First-principles data

cubic ZrNiCuAl (110) (space group No. 216), 6.5 Å film
functional: r²SCAN+rVV10
work function: 4.15 eV

tetragonal Ta3W5 (110) (space group No. 123), 6.8 Å film
functional: HISS
density of states within about 0.2 eV of the Fermi level: 0.718 states/eV per atom

W4CoCuAl10 (space group P4/mmm), Mo substituting for W (next to 8 Al and 4 Co), 6.25% Mo
functional: DFT (PBEsol)
density of states within about 0.4 eV of the Fermi level: 0.355 states/eV per atom
spin polarisation near the Fermi level: -36.72 %
net spin moment of the cell: 6.122 μB
largest spin moment on one atom: 1.246 μB

hexagonal MgCN2 (space group No. 194), Sb_Mg center, 1 in 18
functional: hybrid DFT (HSE06)
remark: doubtful: it includes the strain energy of another functional's geometry
substitution energy: 6.63 eV

cubic Mg2Si (space group No. 225), Mg_Si[0] center, 48-atom cell, Si-rich
functional: LAK
formation energy: 3.53 eV

fergusonite LuNbO4, Gd_Lu center, 1 in 4
functional: DD-RSH-CAM
calculated widest gap near the Fermi level: 6.301 eV
calculated gap between filled and empty levels: 6.301 eV
net spin moment of the cell: 7 μB
largest spin moment on one atom: 6.919 μB

Ba3SrPd2Ag6Ga8 (space group Fmm2)
functional: r²SCAN+SOC
remark: doubtful: it includes the strain energy of another functional's geometry
energy of mixing from Ba2PdAg3Ga4 and Sr2PdAg3Ga4 in the P-4m2 structure: -1.75 meV/atom

hexagonal BaSn3O4 (space group No. 190)
functional: DFT (PBEsol)
elastic constant C13: 20.72 GPa
elastic constant C33: 128.4 GPa
elastic constant C44: 32.19 GPa
Poisson's ratio (Hill average): 0.277

tetragonal WRh3Al2 (space group No. 123)
functional: PET-OMat-S (machine-learned potential)
volume: 13.9 Å³ per atom

BaMgS2 (space group Pnma), (100) surface, 14.3 Å film
functional: EV93
ionization energy: 4.69 eV

triclinic AgNiSO4F (space group No. 2), V_F[0] center, 32-atom cell, from the pure elements
functional: AM05
remark: doubtful: it includes the strain energy of another functional's geometry
formation energy: 3.83 eV

rhombohedral LiVSe2 (space group No. 160), Fe_V center, 1 in 7
functional: DFT (r2SCAN)
remark: doubtful
net spin moment of the cell: 5 μB
largest spin moment on one atom: 3.680 μB